formula & case & theory & remark & result \\
\hline
cluster of 5 Mo atoms on Al(111) & lowest form found, unreacted with the surface & RPBE & the same calculation in r2SCAN+rVV10 missed its lab check; rests on an intact structure that is metastable against reacting with the surface; a cluster reacted with the surface in this method & E$_{b}$ = [n E$_{adatom}$/slab − E$_{cluster}$/slab − (n − 1) E$_{slab}$]/n 1.39 eV; energy required to detach a single atom from the cluster onto the bare surface as an isolated adatom 1.69 eV; formation energy per atom relative to the bulk metal 1.61 eV; cohesive energy per atom of the adsorbed cluster, including its bonding to the surface, vs. free atoms (positive = bound) 4.04 eV; splitting energy into 3-atom + 2-atom adsorbed clusters 1.46 eV \\
nickel cluster (n = 4) on a bare MgO(100) substrate & lowest form found, unreacted with the surface & PBEsol & the same calculation in r2SCAN+rVV10 missed its lab check & E$_{b}$ = [n E$_{adatom}$/slab − E$_{cluster}$/slab − (n − 1) E$_{slab}$]/n 1.17 eV; energy required to detach a single atom from the cluster onto the bare surface as an isolated adatom 1.60 eV; formation energy per atom relative to the bulk metal 2.20 eV; cohesive energy per atom of the adsorbed cluster, including its bonding to the surface, vs. free atoms (positive = bound) 3.26 eV; splitting energy into 2-atom + 2-atom adsorbed clusters 2.12 eV \\
cluster of 6 Au atoms on Ti(0001) & lowest form found, unreacted with the surface & RPBE & the same calculation in r2SCAN+rVV10 missed its lab check; the slab's magnetism may be an artefact & E$_{b}$ = [n E$_{adatom}$/slab − E$_{cluster}$/slab − (n − 1) E$_{slab}$]/n -0.04 eV; energy required to detach a single atom from the cluster onto the bare surface as an isolated adatom -0.01 eV; formation energy per atom relative to the bulk metal -1.15 eV; cohesive energy per atom of the adsorbed cluster, including its bonding to the surface, vs. free atoms (positive = bound) 3.61 eV; splitting energy into 4-atom + 2-atom adsorbed clusters -0.21 eV; splitting energy into 3-atom + 3-atom adsorbed clusters -0.10 eV \\
Ti_4/h-BN monolayer & lowest form found, unreacted with the surface & PBEsol & the same calculation in r2SCAN+rVV10 missed its lab check & E$_{b}$ = [n E$_{adatom}$/slab − E$_{cluster}$/slab − (n − 1) E$_{slab}$]/n 2.29 eV; energy required to detach a single atom from the cluster onto the bare surface as an isolated adatom 2.82 eV; formation energy per atom relative to the bulk metal 2.41 eV; cohesive energy per atom of the adsorbed cluster, including its bonding to the surface, vs. free atoms (positive = bound) 3.41 eV; splitting energy into 2-atom + 2-atom adsorbed clusters 4.27 eV \\